DFT results

Within r²SCAN, Sn2Pr (Cmmm) is found to have a mean imaginary relative permittivity ε″ due to interband transitions in the 800–2500 nm range of 44.5, an average 700–1350 nm optical absorption per particle volume for a small spherical nanoparticle in water of 4.8 μm² per μm³ and an average 400–700 nm optical absorption per particle volume for a small spherical nanoparticle in water of 14.6 μm² per μm³. Mn2BiO6 (P-31m) was studied in r²SCAN, where its mean imaginary relative permittivity ε″ due to interband transitions in the 800–2500 nm range equals 6.8, its average 700–1350 nm optical absorption per particle volume for a small spherical nanoparticle in water equals 7.8 μm² per μm³ and its average 400–700 nm optical absorption per particle volume for a small spherical nanoparticle in water equals 6.7 μm² per μm³. Zn4Ca3Ge4 (Immm) was studied in r²SCAN, where its mean imaginary relative permittivity ε″ due to interband transitions in the 800–2500 nm range equals 15.5, its average 700–1350 nm optical absorption per particle volume for a small spherical nanoparticle in water equals 3.3 μm² per μm³ and its average 400–700 nm optical absorption per particle volume for a small spherical nanoparticle in water equals 8.5 μm² per μm³. Tm6Ni2Si (Immm) was studied in r²SCAN, where its mean imaginary relative permittivity ε″ due to interband transitions in the 800–2500 nm range equals 39.6, its average 700–1350 nm optical absorption per particle volume for a small spherical nanoparticle in water equals 5.7 μm² per μm³ and its average 400–700 nm optical absorption per particle volume for a small spherical nanoparticle in water equals 16.6 μm² per μm³. Within r²SCAN, Zr10C9 (C2/c) is found to have a mean imaginary relative permittivity ε″ due to interband transitions in the 800–2500 nm range of 25.0, an average 700–1350 nm optical absorption per particle volume for a small spherical nanoparticle in water of 6.3 μm² per μm³ and an average 400–700 nm optical absorption per particle volume for a small spherical nanoparticle in water of 15.2 μm² per μm³. W11Ta5 (Pm) was studied in r²SCAN, where its mean imaginary relative permittivity ε″ due to interband transitions in the 800–2500 nm range equals 33.4, its average 700–1350 nm optical absorption per particle volume for a small spherical nanoparticle in water equals 4.5 μm² per μm³ and its average 400–700 nm optical absorption per particle volume for a small spherical nanoparticle in water equals 11.8 μm² per μm³. Co4La8Sr (I4/m) was studied in r²SCAN, where its mean imaginary relative permittivity ε″ due to interband transitions in the 800–2500 nm range equals 40.4, its average 700–1350 nm optical absorption per particle volume for a small spherical nanoparticle in water equals 5.3 μm² per μm³ and its average 400–700 nm optical absorption per particle volume for a small spherical nanoparticle in water equals 16.6 μm² per μm³. Sn2Pt2Sr3 (Pbcm) was studied in r²SCAN, where its mean imaginary relative permittivity ε″ due to interband transitions in the 800–2500 nm range equals 23.3, its average 700–1350 nm optical absorption per particle volume for a small spherical nanoparticle in water equals 5.5 μm² per μm³ and its average 400–700 nm optical absorption per particle volume for a small spherical nanoparticle in water equals 23.3 μm² per μm³. Ga7Fe5Y (Imm2) was studied in r²SCAN, where its mean imaginary relative permittivity ε″ due to interband transitions in the 800–2500 nm range equals 39.9, its average 700–1350 nm optical absorption per particle volume for a small spherical nanoparticle in water equals 4.8 μm² per μm³ and its average 400–700 nm optical absorption per particle volume for a small spherical nanoparticle in water equals 14.5 μm² per μm³. Within r²SCAN, Sr2Rh12As7 (P-6) is found to have a mean imaginary relative permittivity ε″ due to interband transitions in the 800–2500 nm range of 32.4, an average 700–1350 nm optical absorption per particle volume for a small spherical nanoparticle in water of 4.3 μm² per μm³ and an average 400–700 nm optical absorption per particle volume for a small spherical nanoparticle in water of 15.0 μm² per μm³. ZnPdY (Pnma) was studied in r²SCAN, where its mean imaginary relative permittivity ε″ due to interband transitions in the 800–2500 nm range equals 41.3, its average 700–1350 nm optical absorption per particle volume for a small spherical nanoparticle in water equals 4.7 μm² per μm³ and its average 400–700 nm optical absorption per particle volume for a small spherical nanoparticle in water equals 22.9 μm² per μm³. Within r²SCAN+rVV10, Ta2Se (P4/nmm) is found to have a mean imaginary relative permittivity ε″ due to interband transitions in the 800–2500 nm range of 37.5, an average 700–1350 nm optical absorption per particle volume for a small spherical nanoparticle in water of 4.4 μm² per μm³ and an average 400–700 nm optical absorption per particle volume for a small spherical nanoparticle in water of 15.2 μm² per μm³.